Simulation summary

## surface-hydroxylated (0001) α-Al2O3 (areal density of bridging OH = 15.3 nm⁻²), O atom (in C2H7OSi; bonded to H and Si; accepting an H bond from O, donating an H bond to O) of the adsorbed product of the step O-SiMe2(NMe2)* + H2O → O-SiMe2(OH)* + HNMe2 (earlier: SiMe2(NMe2)2 binds at O-H and loses NMe2 as HNMe2), coverage 0.73 per nm²
HSE06 ΔSCF on r2SCAN+rVV10 geometries results
remark: its lab check passed, but had no case like this; the product may have lower forms
oxygen 1s ionisation energy referred to the adsorbate-free surface's vacuum level after calibration against a single measured line: 536.06 eV
binding energy offset of the oxygen 1s photoemission peak from the substrate's own peak: 1.90 eV

## amorphous SiO2 with 4.1 OH per nm², surface O atom (bonded to Si, and to C of the adsorbate; 2.1 Å below the adsorbate-free surface's top heavy atom) beside reacted butanal (inserted into a surface Si-O bond), coverage 0.69 per nm²
r2SCAN ΔSCF on r2SCAN+rVV10 geometries results
remark: its lab check passed, but had no case like this; one small patch, and a learned potential made the glass; the surface is metastable, as it has a lower form; other products may be lower
oxygen 1s ionisation energy referred to the adsorbate-free surface's vacuum level after calibration against a single measured line: 538.21 eV
binding energy offset of the oxygen 1s photoemission peak from the substrate's own peak: 0.00 eV
initial-state O 1s chemical shift referenced to the substrate signal: 0.16 eV
O 1s final-state shift vs. the substrate line: -0.16 eV

## uncovered (111) face of iridium, O atom (in C4CrO4; bonded to C; O-C 1.17 Å) of reacted Cr(CO)6 (split into C4CrO4 (on Ir) and 2 × CO (on Ir)), coverage 0.98 per nm²
PBEsol ΔSCF on r2SCAN+rVV10 geometries results
remark: its lab check passed, but had no case like this; other products may be lower
binding energy E_b of the oxygen 1s level with respect to the Fermi energy after calibration to one experimental line: 530.84 eV

## bare amorphous InGaZnO4 substrate, surface O atom (bonded to H, Zn, In and Ga; donating an H bond to O; 1.9 Å below the adsorbate-free surface's top heavy atom) beside reacted H2O (split into OH (on Ga and In) and H (on O)), coverage 0.86 per nm²
r2SCAN ΔSCF on r2SCAN+rVV10 geometries results
remark: its lab check passed, but had no case like this; one small patch, and a learned potential made the glass; other products may be lower
oxygen 1s ionisation energy referred to the adsorbate-free surface's vacuum level after calibration against a single measured line: 537.52 eV
binding energy offset of the oxygen 1s photoemission peak from the substrate's own peak: 1.49 eV
initial-state O 1s chemical shift referenced to the substrate signal: 0.74 eV
O 1s final-state shift vs. the substrate line: 0.75 eV

## Si(100)-(2×1):H with H–Si–Si–H dimers, O atom (in O3Ru; bonded to Ru, and to 2 Si of the surface; one of 2 alike) of reacted RuO4 (split into O2Ru (on Si) and 2 × O (on Si)), coverage 0.85 per nm²
PBEsol ΔSCF on r2SCAN+rVV10 geometries results
remark: its lab check passed, but had no case like this; other products may be lower
oxygen 1s ionisation energy referred to the adsorbate-free surface's vacuum level after calibration against a single measured line: 536.33 eV

## OH-terminated m-HfO2(-111) (terminal OH: 2.3 nm⁻², bridging OH: 2.3 nm⁻²), O atom (bonded to H and C, and to Hf of the surface; donating an H bond to O) of intact adsorbed MeOH, coverage 0.76 per nm²
r2SCAN ΔSCF on r2SCAN+rVV10 geometries results
remark: its lab check passed, but had no case like this
oxygen 1s ionisation energy referred to the adsorbate-free surface's vacuum level after calibration against a single measured line: 537.99 eV
binding energy offset of the oxygen 1s photoemission peak from the substrate's own peak: 2.78 eV
initial-state O 1s chemical shift referenced to the substrate signal: 1.25 eV
O 1s final-state shift vs. the substrate line: 1.53 eV

## metal-insulator-metal stack (monoclinic HfO2(001), Ti3AlC(001) electrodes), O atom (bonded to 2 Hf at 2.02 to 2.04 Å and 1 La at 2.45 Å; bonded to the added La; 4.9 Å into the monoclinic HfO2(001) from the electrode's outer plane) at La on Hf's site (2.8 Å into the monoclinic HfO2(001) from the electrode's outer plane) in a stack
PBEsol ΔSCF on r2SCAN geometries results
remark: atoms' shifts narrowly missed their lab check; one small model of the interface; the stack's own moments are left out; the oxide's binding energies are probably too high
binding energy of the oxygen 1s core level from the Fermi energy, calibrated using one experimental line: 531.15 eV

## bare GaAs(110) surface, O atom (bonded to H and C) of intact adsorbed acetic acid, coverage 0.74 per nm²
PBEsol ΔSCF on r2SCAN+rVV10 geometries results
remark: its lab check passed, but had no case like this; less sure, as electrons probably drifted into a level that the hole pulls down
oxygen 1s ionisation energy referred to the adsorbate-free surface's vacuum level after calibration against a single measured line: 538.87 eV